Relaxed structures from a DFT study of As on Te's site next to a vacancy of Te in CdTe (F-43m)

They can include metastable forms and reference structures, such as a clean host or a free molecule. Learned potentials proposed many of the starting structures, and made any amorphous part.

A periodic cell (AsCd128Te126, charge +1), relaxed in HSE06:
255
Lattice="-13.1276 13.1276 13.1276 13.1276 -13.1276 13.1276 13.1276 13.1276 -13.1276" pbc="T T T"
Cd 13.106 9.864 -9.844
Cd 9.867 13.119 -9.827
Te 14.785 8.228 -8.227
Te 11.518 11.513 -8.177
Te 8.21 14.769 -8.206
Cd 9.846 9.852 -6.607
Cd 6.575 13.126 -6.563
Cd 16.228 9.988 -6.508
Te 8.205 4.926 -4.925
Te 21.32 4.931 -4.93
Te 11.483 8.205 -4.921
Te 8.224 11.489 -4.926
Te 4.931 14.765 -4.922
Cd 12.919 10.345 -3.784
Cd 16.837 6.173 -3.717
Cd 6.554 3.287 -3.287
Cd 9.791 6.609 -3.29
Cd 6.547 9.873 -3.31
Cd 9.846 13.169 -3.289
Cd 6.564 16.416 -3.284
Cd 3.281 19.693 -3.274
Te 11.446 4.887 -1.692
Te 1.639 1.642 -1.639
Te 4.915 4.92 -1.644
Te 18.084 4.892 -1.604
Te 8.16 8.207 -1.642
Te 4.92 11.492 -1.642
Te 11.484 11.484 -1.643
Te 1.642 14.77 -1.641
Te 8.201 14.777 -1.637
Te 4.924 18.051 -1.641
Te 1.643 21.333 -1.639
Cd 0.006 -0.002 0.008
Cd 9.798 3.238 -0.004
Cd 16.398 3.21 -0.019
Cd 3.276 3.28 0.005
Cd 0.005 6.565 -0.001
Cd 6.536 6.55 0.014
Cd 3.279 9.847 -0.006
Cd 9.792 9.855 -0.046
Cd 0.001 13.132 -0.002
Cd 6.56 13.134 -0.005
Cd 3.282 16.412 -0.002
Cd 0.001 19.697 0.001
Cd 3.273 22.979 0.009
Cd 12.705 6.151 0.412
Te 1.644 -1.635 1.649
Te 8.201 -1.64 1.642
Te 14.771 -1.647 1.645
Te -1.638 1.639 1.645
Te 4.924 1.644 1.639
Te 11.484 1.646 1.64
Te 18.056 1.637 1.644
Te 1.638 4.925 1.639
Te 8.209 4.925 1.639
Te -1.638 8.205 1.641
Te 4.915 8.208 1.644
Te 1.637 11.484 1.635
Te 8.204 11.489 1.638
Te 4.923 14.771 1.641
Te 1.643 18.053 1.639
Te 21.343 -1.639 1.651
Te 14.812 4.887 1.677
Te 18.083 8.168 1.671
Te 11.445 8.255 1.677
Te 14.721 11.53 1.662
Cd 6.543 -3.266 3.287
Cd 13.124 -3.287 3.285
Cd 3.289 0.009 3.298
Cd 9.834 -0.001 3.286
Cd 16.415 -0.015 3.285
Cd 13.126 3.235 3.329
Cd 0.007 3.277 3.287
Cd 6.559 3.279 3.285
Cd 19.701 3.277 3.287
Cd -3.265 6.559 3.285
Cd 3.276 6.559 3.284
Cd 9.798 6.568 3.326
Cd 0.004 9.845 3.284
Cd 13.152 9.839 3.345
Cd 6.554 9.851 3.278
Cd 3.285 13.118 3.267
Cd 9.844 13.134 3.276
Cd -0.003 16.415 3.269
Cd 6.564 16.411 3.28
Cd 3.288 19.696 3.272
Cd 16.398 6.584 3.354
Te 14.769 -4.923 4.921
Te 4.9 -1.656 4.937
Te 11.486 -1.636 4.919
Te 18.058 -1.643 4.926
Te 1.638 1.643 4.921
Te 8.197 1.639 4.925
Te 14.784 1.623 4.941
Te -1.638 4.918 4.924
Te 4.924 4.925 4.92
Te 11.484 4.923 4.918
Te 18.056 4.92 4.927
Te -4.906 8.192 4.938
Te 1.638 8.203 4.922
Te 8.184 8.221 4.942
Te -1.648 11.486 4.917
Te 4.92 11.49 4.923
Te 11.483 11.492 4.925
Te -4.924 14.771 4.923
Te 1.627 14.752 4.903
Te 8.204 14.769 4.92
Te -1.642 18.053 4.919
Te 4.923 18.055 4.926
Te 14.767 8.207 4.971
Cd 3.276 16.376 6.517
Cd -0.009 19.754 6.494
Cd 13.129 -6.562 6.559
Cd 9.843 -3.269 6.565
Cd 16.407 -3.281 6.559
Cd 6.525 0.008 6.556
Cd 13.122 -0.011 6.575
Cd -3.261 3.262 6.572
Cd 3.289 3.265 6.555
Cd 9.833 3.277 6.565
Cd 16.415 3.279 6.579
Cd 13.106 6.545 6.595
Cd -6.555 6.557 6.58
Cd 0.005 6.555 6.565
Cd 6.549 6.556 6.574
Cd -3.269 9.847 6.575
Cd 3.282 9.838 6.558
Cd 9.844 9.85 6.575
Cd -6.562 13.132 6.564
Cd -0.004 13.116 6.558
Cd 6.565 13.127 6.559
Cd -3.283 16.415 6.557
Cd 0.171 -0.095 6.658
Te 4.934 -4.848 8.136
Te 14.765 -8.199 8.207
Te 11.488 -4.916 8.196
Te 18.048 -4.923 8.199
As 1.696 -1.595 8.158
Te 8.19 -1.634 8.197
Te 14.771 -1.643 8.207
Te -1.61 1.612 8.177
Te 4.899 1.625 8.22
Te 11.486 1.644 8.2
Te -4.912 4.913 8.203
Te 1.643 4.914 8.198
Te 8.201 4.922 8.204
Te 14.771 4.919 8.211
Te -8.198 8.201 8.21
Te -1.636 8.2 8.206
Te 4.917 8.205 8.209
Te 11.48 8.208 8.212
Te -4.927 11.484 8.2
Te 1.637 11.48 8.198
Te 8.201 11.491 8.208
Te -1.645 14.767 8.199
Te 4.92 14.777 8.202
Te 1.594 18.03 8.16
Cd 3.1 -0.058 9.704
Cd 13.132 -9.848 9.847
Cd 9.869 -6.578 9.824
Cd 16.407 -6.558 9.845
Cd 13.128 -3.282 9.846
Cd 9.842 -0.002 9.833
Cd 16.407 0.005 9.844
Cd -0.023 3.279 9.827
Cd 6.542 3.276 9.829
Cd -3.282 6.563 9.845
Cd 3.272 6.554 9.84
Cd 0.001 9.838 9.847
Cd 6.566 9.837 9.845
Cd -3.284 13.117 9.841
Cd 3.302 13.096 9.825
Cd 9.859 13.116 9.845
Cd 6.611 16.367 9.842
Cd 6.599 -3.297 9.86
Cd 13.124 3.278 9.851
Cd 9.837 6.559 9.85
Cd -6.562 9.847 9.854
Cd 13.129 9.844 9.854
Cd -9.845 13.133 9.854
Cd 0.025 16.346 9.851
Te 4.934 -1.573 11.411
Te 11.489 -8.205 11.486
Te 8.246 -4.915 11.479
Te 14.767 -4.921 11.485
Te 11.488 -1.632 11.48
Te 1.656 1.662 11.463
Te 8.221 1.663 11.469
Te -1.642 4.924 11.484
Te 4.925 4.927 11.483
Te 11.491 4.929 11.485
Te -4.922 8.203 11.486
Te 1.643 8.203 11.485
Te 8.205 8.205 11.488
Te -8.21 11.483 11.486
Te -1.647 11.479 11.484
Te 4.929 11.481 11.49
Te 11.491 11.485 11.492
Te 1.64 14.721 11.485
Te -4.943 14.75 11.471
Te 8.222 14.753 11.5
Cd 9.863 -9.849 13.132
Cd 6.638 -6.545 13.109
Cd 9.869 -3.26 13.142
Cd 6.59 0.04 13.101
Cd -0.01 0.068 13.065
Cd -3.284 3.293 13.125
Cd 3.287 3.291 13.123
Cd 9.853 3.293 13.127
Cd -6.565 6.566 13.126
Cd 0.001 6.562 13.122
Cd 6.562 6.565 13.124
Cd -3.29 9.841 13.132
Cd 3.281 9.838 13.126
Cd 9.845 9.845 13.129
Cd -6.578 13.118 13.135
Cd -0.021 13.097 13.146
Cd 6.572 13.112 13.134
Cd 3.709 -2.847 13.518
Te 8.209 -8.207 14.77
Te 8.192 -1.634 14.76
Te -1.642 1.643 14.766
Te 4.922 1.637 14.763
Te 11.483 1.641 14.765
Te -4.926 4.925 14.769
Te 1.642 4.924 14.766
Te 8.201 4.921 14.766
Te -8.202 8.208 14.764
Te -1.636 8.206 14.762
Te 4.923 8.204 14.768
Te 11.486 8.206 14.766
Cd 3.275 0.046 16.444
Cd 9.843 0.005 16.407
Cd -0.004 3.294 16.403
Cd 6.563 3.283 16.407
Cd -3.274 6.564 16.398
Cd 3.281 6.565 16.407
Cd 9.844 6.565 16.397
Cd 6.564 9.846 16.403
Cd 6.61 -3.278 16.451
Te 4.92 -1.638 18.042
Te 4.922 4.922 18.047
Te -4.906 8.223 18.028
Te 8.201 8.2 18.041
Te 1.627 1.661 18.067
Te -1.644 4.926 18.05
Cd 3.303 -3.261 19.723
Cd -0.004 0.005 19.703
Cd -3.284 3.284 19.687
Cd 3.285 3.296 19.701
Cd -6.537 6.59 19.651
Cd 6.559 6.568 19.684
Te 1.638 -1.635 21.339
Te -1.647 1.647 21.334
Te 4.92 1.641 21.329

A periodic cell (AsCd128Te126, charge +1), relaxed in DD-r2SCAN (13.3% exact exchange):
255
Lattice="-13.0835 13.0835 13.0835 13.0835 -13.0835 13.0835 13.0835 13.0835 -13.0835" pbc="T T T"
Cd 13.062 9.832 -9.809
Cd 9.836 13.074 -9.791
Te 14.736 8.202 -8.199
Te 8.183 14.719 -8.176
Te 11.481 11.476 -8.144
Cd 9.815 9.818 -6.582
Cd 16.172 9.958 -6.485
Cd 6.555 13.081 -6.539
Te 8.175 4.908 -4.91
Te 21.246 4.918 -4.912
Te 11.446 8.177 -4.9
Te 8.198 11.449 -4.907
Te 4.915 14.715 -4.905
Cd 12.872 10.317 -3.776
Cd 16.787 6.148 -3.711
Cd 6.53 3.274 -3.277
Cd 9.754 6.587 -3.28
Cd 6.524 9.84 -3.298
Cd 9.815 13.124 -3.276
Cd 6.543 16.361 -3.272
Cd 3.271 19.628 -3.264
Te 11.407 4.873 -1.69
Te 1.633 1.636 -1.634
Te 21.278 1.621 -1.622
Te 4.897 4.902 -1.638
Te 18.02 4.879 -1.595
Te 1.634 8.179 -1.636
Te 8.128 8.178 -1.636
Te 11.446 11.442 -1.635
Te 4.903 11.454 -1.635
Te 1.637 14.722 -1.635
Te 8.174 14.727 -1.631
Te 4.907 17.991 -1.637
Te 1.638 21.263 -1.634
Cd 0.006 -0.002 0.009
Cd 9.765 3.228 -0.008
Cd 16.343 3.196 -0.019
Cd 3.265 3.267 0.006
Cd 0.005 6.542 0
Cd 6.511 6.526 0.016
Cd 3.269 9.813 -0.005
Cd 9.754 9.822 -0.045
Cd 0.002 13.089 -0.002
Cd 6.536 13.092 -0.004
Cd 3.271 16.359 -0.002
Cd 0.002 19.633 0.002
Cd 3.262 22.903 0.009
Cd 12.654 6.124 0.419
Te 1.639 -1.629 1.645
Te 8.175 -1.634 1.636
Te 14.722 -1.641 1.639
Te 21.273 -1.633 1.646
Te -1.632 1.633 1.641
Te 4.908 1.638 1.634
Te 11.446 1.644 1.633
Te 17.996 1.631 1.64
Te 1.633 4.907 1.635
Te 8.184 4.909 1.633
Te -1.632 8.178 1.637
Te 4.897 8.18 1.64
Te 1.632 11.446 1.629
Te 8.175 11.453 1.634
Te 4.906 14.724 1.636
Te 1.638 17.994 1.634
Te -1.636 21.264 1.634
Te 14.765 4.873 1.669
Te 18.02 8.137 1.663
Te 11.407 8.232 1.669
Te 14.667 11.491 1.653
Cd 6.522 -3.254 3.275
Cd 13.08 -3.275 3.274
Cd 3.279 0.009 3.289
Cd 9.802 0.001 3.274
Cd 16.361 -0.015 3.274
Cd 13.085 3.226 3.316
Cd 0.007 3.264 3.278
Cd 6.538 3.269 3.273
Cd 19.636 3.265 3.278
Cd -3.253 6.537 3.276
Cd 3.265 6.537 3.275
Cd 9.765 6.55 3.314
Cd 16.343 6.562 3.346
Cd 0.005 9.812 3.273
Cd 6.53 9.819 3.268
Cd 13.106 9.808 3.336
Cd 3.274 13.076 3.256
Cd 9.81 13.093 3.266
Cd -0.004 16.362 3.257
Cd 6.54 16.36 3.27
Cd 3.278 19.631 3.261
Te 4.885 -1.652 4.922
Te 11.449 -1.63 4.902
Te 17.998 -1.637 4.91
Te 1.632 1.635 4.907
Te 8.171 1.634 4.908
Te 14.735 1.618 4.924
Te -1.632 4.901 4.909
Te 4.908 4.908 4.904
Te 11.446 4.909 4.898
Te 17.996 4.902 4.911
Te -4.889 8.164 4.921
Te 1.633 8.176 4.906
Te 8.156 8.195 4.926
Te -1.642 11.447 4.898
Te 4.903 11.454 4.908
Te 11.443 11.456 4.909
Te 1.621 14.704 4.886
Te 8.176 14.722 4.905
Te -1.638 17.993 4.902
Te 4.905 17.997 4.913
Te 14.717 8.18 4.955
Cd 13.086 -6.539 6.537
Cd 9.811 -3.257 6.543
Cd 16.352 -3.269 6.537
Cd 6.504 0.009 6.533
Cd 3.279 3.253 6.534
Cd 9.802 3.268 6.541
Cd 0.006 6.533 6.544
Cd 3.271 9.806 6.536
Cd -0.005 13.073 6.535
Cd 6.541 13.087 6.539
Cd 3.261 16.325 6.497
Cd -3.274 16.36 6.533
Cd -0.011 19.689 6.471
Cd 0.176 -0.099 6.642
Cd 13.078 -0.011 6.553
Cd -3.248 3.25 6.552
Cd 16.361 3.268 6.557
Cd -6.532 6.535 6.558
Cd 6.527 6.535 6.553
Cd 13.062 6.523 6.573
Cd -3.258 9.814 6.552
Cd 9.81 9.82 6.553
Te 4.915 -4.826 8.11
As 1.693 -1.593 8.136
Te 1.584 17.973 8.135
Te 14.716 -8.171 8.179
Te 11.451 -4.899 8.168
Te 17.987 -4.906 8.172
Te 8.165 -1.627 8.169
Te 14.722 -1.638 8.18
Te -1.602 1.603 8.15
Te 4.885 1.62 8.194
Te 11.448 1.641 8.172
Te -4.894 4.896 8.175
Te 1.639 4.897 8.171
Te 8.175 4.906 8.176
Te 14.722 4.903 8.183
Te -8.171 8.174 8.181
Te -1.63 8.173 8.178
Te 4.9 8.179 8.182
Te 11.441 8.182 8.184
Te -4.912 11.446 8.17
Te 1.632 11.443 8.17
Te 8.172 11.456 8.18
Te -1.641 14.717 8.17
Te 4.901 14.732 8.175
Cd 3.088 -0.057 9.668
Cd 13.089 -9.814 9.813
Cd 9.838 -6.556 9.791
Cd 16.352 -6.536 9.812
Cd 6.58 -3.284 9.826
Cd 13.084 -3.271 9.813
Cd 9.811 -0.001 9.8
Cd 16.352 0.005 9.812
Cd -0.022 3.267 9.793
Cd 6.522 3.267 9.796
Cd 13.08 3.268 9.817
Cd -3.271 6.541 9.812
Cd 3.262 6.533 9.807
Cd 9.804 6.539 9.817
Cd -6.54 9.815 9.82
Cd 0.002 9.806 9.814
Cd 6.544 9.806 9.811
Cd 13.085 9.812 9.819
Cd -9.812 13.089 9.82
Cd -3.274 13.072 9.806
Cd 3.292 13.053 9.791
Cd 9.826 13.074 9.812
Cd 0.023 16.29 9.817
Cd 6.587 16.316 9.812
Te 11.452 -8.178 11.448
Te 8.22 -4.898 11.44
Te 4.916 -1.568 11.368
Te 11.451 -1.626 11.441
Te 1.653 1.658 11.424
Te 8.195 1.659 11.429
Te -1.636 4.908 11.445
Te 4.91 4.912 11.444
Te 11.453 4.914 11.446
Te -4.906 8.176 11.446
Te 1.638 8.176 11.446
Te 8.178 8.18 11.45
Te -8.183 11.444 11.447
Te -1.643 11.442 11.444
Te -4.928 14.7 11.431
Te 1.633 14.67 11.445
Te 4.913 11.444 11.452
Te 11.453 11.447 11.452
Cd -0.011 0.071 13.02
Cd 9.831 -9.817 13.089
Cd 6.62 -6.523 13.065
Cd 9.838 -3.249 13.098
Cd 6.568 0.039 13.053
Cd -3.273 3.284 13.081
Cd 3.278 3.281 13.078
Cd 9.821 3.284 13.083
Cd -6.543 6.546 13.081
Cd 0.002 6.541 13.076
Cd 6.541 6.545 13.08
Cd -3.279 9.809 13.087
Cd 3.271 9.806 13.081
Cd 9.813 9.814 13.084
Cd -6.557 13.073 13.091
Cd -0.022 13.053 13.102
Cd 6.552 13.068 13.091
Cd 3.703 -2.83 13.478
Te 8.183 -8.18 14.723
Te 8.162 -1.629 14.708
Te -1.638 1.64 14.716
Te 4.905 1.63 14.712
Te 11.444 1.636 14.715
Te -4.91 4.91 14.72
Te 1.638 4.908 14.715
Te 8.174 4.906 14.715
Te -8.174 8.182 14.714
Te -1.63 8.179 14.711
Te 4.907 8.179 14.718
Cd 9.809 0.003 16.349
Cd -0.004 3.285 16.347
Cd 6.54 3.272 16.35
Cd -3.262 6.543 16.341
Cd 9.81 6.544 16.342
Cd 6.543 9.814 16.349
Cd 6.587 -3.27 16.393
Cd 3.261 0.046 16.385
Cd 3.271 6.545 16.35
Te 4.901 -1.633 17.977
Te 8.176 1.637 17.987
Te 1.621 1.657 18.005
Te -1.639 4.91 17.989
Te 4.906 4.906 17.985
Te -4.889 8.196 17.966
Te 1.637 8.178 17.987
Te 8.174 8.173 17.982
Cd -0.004 0.007 19.636
Cd 6.541 0.003 19.622
Cd -3.275 3.277 19.622
Cd 3.274 3.286 19.633
Cd 6.536 6.546 19.618
Cd -6.516 6.573 19.586
Cd 3.292 -3.249 19.656
Te 1.632 -1.628 21.266
Te -1.642 1.644 21.262
Te 4.903 1.634 21.255

A periodic cell (AsCd128Te126, charge +1), relaxed in r2SCAN:
255
Lattice="-13.1149 13.1149 13.1149 13.1149 -13.1149 13.1149 13.1149 13.1149 -13.1149" pbc="T T T"
Cd 13.091 9.856 -9.832
Cd 9.859 13.105 -9.814
Te 14.772 8.221 -8.221
Te 11.51 11.504 -8.162
Te 8.203 14.754 -8.196
Cd 9.841 9.841 -6.596
Cd 6.571 13.112 -6.554
Cd 16.21 9.98 -6.503
Te 21.297 4.929 -4.924
Te 11.474 8.196 -4.91
Te 8.219 11.477 -4.919
Te 4.927 14.75 -4.917
Cd 12.906 10.344 -3.786
Cd 16.829 6.161 -3.722
Cd 6.546 3.282 -3.284
Cd 3.277 6.563 -3.279
Cd 9.775 6.603 -3.287
Cd 6.539 9.865 -3.307
Cd 9.841 13.154 -3.283
Cd 6.559 16.399 -3.28
Cd 3.278 19.675 -3.272
Te 11.434 4.884 -1.696
Te 1.637 1.639 -1.637
Te 21.329 1.625 -1.627
Te 4.909 4.913 -1.642
Te 18.064 4.89 -1.597
Te 1.638 8.198 -1.64
Te 8.145 8.198 -1.64
Te 4.915 11.482 -1.639
Te 11.475 11.468 -1.638
Te 1.64 14.758 -1.639
Te 8.195 14.762 -1.636
Te 4.919 18.034 -1.641
Te 1.642 21.314 -1.638
Cd 0.006 -0.002 0.009
Cd 9.79 3.238 -0.008
Cd 16.381 3.202 -0.02
Cd 3.272 3.275 0.006
Cd 6.526 6.541 0.017
Cd 0.006 6.558 0
Cd 3.277 9.837 -0.005
Cd 9.775 9.846 -0.045
Cd 0.002 13.12 -0.002
Cd 6.552 13.124 -0.004
Cd 3.279 16.398 -0.003
Cd 0.001 19.68 0.001
Cd 3.269 22.958 0.01
Cd 12.682 6.137 0.421
Te 1.642 -1.632 1.65
Te 8.194 -1.638 1.64
Te 14.757 -1.645 1.643
Te -1.636 1.636 1.645
Te 4.919 1.642 1.639
Te 11.473 1.648 1.638
Te 18.04 1.635 1.644
Te 1.637 4.918 1.64
Te 8.203 4.921 1.637
Te -1.635 8.197 1.641
Te 4.909 8.2 1.645
Te 1.636 11.474 1.633
Te 8.194 11.481 1.638
Te 4.918 14.76 1.64
Te 1.641 18.037 1.637
Te -1.64 21.315 1.638
Te 21.324 -1.637 1.65
Te 14.802 4.885 1.673
Te 18.064 8.155 1.668
Te 11.434 8.254 1.673
Te 14.701 11.519 1.656
Cd 6.538 -3.262 3.283
Cd 13.111 -3.283 3.282
Cd 3.286 0.009 3.298
Cd 9.826 0.001 3.282
Cd 16.4 -0.015 3.282
Cd 13.117 3.235 3.322
Cd 0.007 3.272 3.286
Cd 6.554 3.277 3.281
Cd 19.683 3.272 3.286
Cd -3.261 6.552 3.284
Cd 3.272 6.552 3.283
Cd 9.79 6.566 3.32
Cd 0.006 9.836 3.281
Cd 6.546 9.842 3.276
Cd 13.139 9.832 3.345
Cd 3.282 13.108 3.264
Cd 9.833 13.124 3.274
Cd -0.004 16.401 3.265
Cd 6.556 16.399 3.278
Cd 3.286 19.677 3.268
Cd 16.381 6.578 3.356
Te 14.755 -4.918 4.915
Te 4.896 -1.656 4.934
Te 11.475 -1.634 4.913
Te 18.042 -1.64 4.922
Te 1.635 1.638 4.92
Te 8.19 1.637 4.92
Te 14.77 1.622 4.936
Te -1.636 4.912 4.922
Te 4.919 4.919 4.916
Te 11.473 4.92 4.91
Te 18.04 4.914 4.923
Te -4.901 8.184 4.933
Te 1.637 8.195 4.918
Te 8.175 8.214 4.937
Te -1.646 11.475 4.91
Te 4.915 11.482 4.92
Te 11.47 11.484 4.92
Te 1.625 14.74 4.898
Te 8.195 14.758 4.916
Te -1.642 18.036 4.914
Te 4.917 18.041 4.925
Te 14.752 8.2 4.969
Cd 6.519 0.009 6.549
Cd 3.286 3.26 6.549
Cd -3.282 16.399 6.549
Cd 3.268 16.366 6.514
Cd -0.012 19.738 6.485
Cd 9.834 -3.266 6.559
Cd 16.391 -3.277 6.552
Cd 13.109 -0.011 6.568
Cd -3.255 3.257 6.568
Cd 9.826 3.276 6.556
Cd 16.4 3.276 6.572
Cd 0.006 6.549 6.56
Cd 13.092 6.538 6.589
Cd -6.547 6.551 6.573
Cd 6.542 6.55 6.568
Cd -3.266 9.838 6.568
Cd 3.279 9.829 6.552
Cd 9.833 9.843 6.568
Cd -0.004 13.105 6.55
Cd 6.557 13.119 6.554
Cd 0.178 -0.102 6.66
Te 4.927 -4.835 8.128
Te 14.751 -8.19 8.199
Te 11.478 -4.911 8.187
Te 18.03 -4.918 8.191
As 1.702 -1.596 8.154
Te 8.184 -1.631 8.188
Te 14.757 -1.642 8.199
Te -1.605 1.605 8.169
Te 4.896 1.624 8.214
Te 11.475 1.644 8.191
Te -4.906 4.907 8.195
Te 1.643 4.908 8.19
Te 8.195 4.918 8.195
Te 14.757 4.914 8.203
Te -8.19 8.194 8.201
Te -1.634 8.193 8.198
Te 4.912 8.198 8.201
Te 11.468 8.201 8.204
Te -4.923 11.473 8.19
Te 1.636 11.47 8.189
Te 8.191 11.483 8.199
Te -1.645 14.752 8.189
Te 4.913 14.768 8.195
Te -4.921 18.034 8.192
Te 1.586 18.017 8.154
Cd 3.095 -0.054 9.693
Cd 13.121 -9.838 9.837
Cd 9.863 -6.573 9.813
Cd 13.116 -3.279 9.837
Cd 9.834 -0.001 9.823
Cd 16.391 0.006 9.835
Cd -0.023 3.275 9.816
Cd 6.538 3.274 9.82
Cd 13.111 3.276 9.841
Cd 3.269 6.548 9.83
Cd -3.279 6.557 9.835
Cd 9.828 6.554 9.84
Cd -6.555 9.839 9.843
Cd 0.002 9.83 9.838
Cd 6.56 9.829 9.834
Cd 13.117 9.835 9.843
Cd -9.836 13.121 9.843
Cd -3.282 13.104 9.83
Cd 3.301 13.084 9.813
Cd 9.849 13.105 9.835
Cd 0.024 16.328 9.841
Cd 6.601 16.357 9.837
Cd 6.596 -3.293 9.851
Te 4.927 -1.57 11.393
Te 11.48 -8.198 11.476
Te 8.243 -4.91 11.468
Te 11.478 -1.63 11.468
Te 1.657 1.664 11.451
Te 8.214 1.663 11.457
Te -1.64 4.92 11.472
Te 4.922 4.924 11.471
Te 11.481 4.926 11.474
Te -4.918 8.196 11.473
Te 1.642 8.196 11.473
Te 8.197 8.2 11.477
Te -8.203 11.472 11.474
Te -1.647 11.469 11.471
Te 4.925 11.471 11.479
Te 11.481 11.475 11.479
Te -4.939 14.735 11.459
Te 1.637 14.703 11.473
Cd 9.854 -9.841 13.12
Cd 6.638 -6.539 13.096
Cd 9.863 -3.256 13.131
Cd 6.582 0.037 13.084
Cd -0.012 0.073 13.05
Cd -3.282 3.292 13.112
Cd 3.287 3.29 13.111
Cd 9.844 3.292 13.114
Cd -6.559 6.561 13.112
Cd 0.001 6.556 13.108
Cd 6.556 6.561 13.111
Cd -3.287 9.832 13.118
Cd 3.278 9.83 13.112
Cd 9.836 9.838 13.115
Cd -6.573 13.105 13.122
Cd -0.023 13.083 13.135
Cd 6.568 13.1 13.122
Cd 3.715 -2.835 13.512
Te 8.182 -1.633 14.744
Te 4.917 1.633 14.747
Te -8.193 8.202 14.749
Te -1.634 8.199 14.747
Te 8.204 -8.201 14.758
Te -1.642 1.644 14.752
Te 11.472 1.64 14.751
Te -4.922 4.922 14.755
Te 1.641 4.921 14.751
Te 8.193 4.918 14.75
Te 4.919 8.199 14.753
Cd 6.601 -3.279 16.431
Cd 3.268 0.044 16.422
Cd 9.832 0.003 16.388
Cd -0.004 3.293 16.387
Cd 6.556 3.279 16.388
Cd -3.271 6.558 16.381
Cd 3.279 6.561 16.39
Cd 9.833 6.56 16.381
Cd 6.559 9.838 16.388
Te 4.913 -1.637 18.02
Te 8.195 1.641 18.03
Te 1.625 1.66 18.047
Te -1.643 4.922 18.033
Te 4.918 4.918 18.028
Te -4.901 8.215 18.01
Te 8.195 8.194 18.026
Cd -6.533 6.589 19.635
Cd 3.301 -3.255 19.703
Cd -0.004 0.008 19.683
Cd 6.557 0.003 19.668
Cd -3.283 3.285 19.669
Cd 3.282 3.294 19.68
Cd 0.002 6.56 19.667
Cd 6.552 6.562 19.664
Te 1.635 -1.631 21.317
Te -1.646 1.648 21.313
Te 4.915 1.638 21.306
